Computed values

Crystal, Space group, System, Functional, Remark, γ_surf [J/m2]
Al2Cu4Ti3 (11-21), P-3m1, -, r2SCAN, -, 2.00
BaTeS3 (100), Pnma, -, r2SCAN, -, 0.26
Gd3Rh2Tl3, P-62m, (11-20) surface, r2SCAN, -, 1.02
Mn16Si15O48C (-111), P1, -, r²SCAN+U, -, 0.87
mercury(II) bromide iodide (021), Cmc21, -, r²SCAN+rVV10, -, 0.24
ZnAl3, Pm-3m, (311) surface, r2SCAN, -, 1.02
CsGaP, Immm, (011) surface, r²SCAN+rVV10, -, 0.35
benitoite-type SnBaSi3O9 (11-20), -, -, r2SCAN, -, 1.58
Tl8Ba (001), I4/mmm, -, r²SCAN+rVV10, -, 0.54
CuCoZr2Ge2 (001), Pmc21, -, r²SCAN+rVV10, -, 2.35
CeAu2In, Fm-3m, (331) surface, PBEsol, -, 1.08
V4TaHf (311), F-43m, -, r2SCAN, -, 2.32
ZrScSe6 (102), Pm, -, r²SCAN+rVV10, -, 0.34
MgCd3Te4, Amm2, (010) surface, r2SCAN, -, 0.37
Cr3Si-type HgZr3 (310), -, -, r2SCAN, -, 1.90
CuCd2InSe4, I-42m, (110) surface, r²SCAN+rVV10, -, 0.51
Sn2InNi2Co2Sc (100), P-4m2, -, r2SCAN, -, 0.93
B82-AlZr2 (0001), P63/mmc, -, r2SCAN, -, 1.94
Pb2ZrTiO6, I4mm, (001) surface, r2SCAN, may be polar, 1.49
Fe10OF19 (001), Amm2, -, r²SCAN+U+rVV10, -, 0.81
β-Pt3Nb (100), -, -, r2SCAN, -, 1.98
HgSb2 (0001), P-3m1, -, r2SCAN, -, 0.23
LuPt, Pnma, (101) surface, r2SCAN, -, 1.41
Bi3TeS6, P21/m, (10-1) surface, LDA, -, 0.36